Calculated properties

Crystal  System  Method  Remark  Average initial-state O 1s binding energy shift of the 6 atoms bonded to 2 In and 2 Zn, relative to the average over all O atoms [eV]  Average initial-state O 1s binding energy shift of the 7 atoms bonded to 1 In and 2 Ga, relative to the average over all O atoms [eV]  Mean initial-state O 1s BE shift from the all-site mean for the 18 sites with 1 In, 1 Ga and 1 Zn nearest neighbours [eV]  Mean initial-state O 1s BE shift from the all-site mean for the 6 sites with 1 In, 1 Ga and 2 Zn nearest neighbours [eV]  Average initial-state O 1s binding energy shift of the 3 atoms bonded to 1 In and 2 Zn, relative to the average over all O atoms [eV]
amorphous InGaZnO4 of low density (4.75 g/cm³)  96 O atoms, defect-free, quenched sample 7  r²SCAN  not checked against measurements; a learned potential made the glass  0.25  0.07  -0.10  0.14  -0.44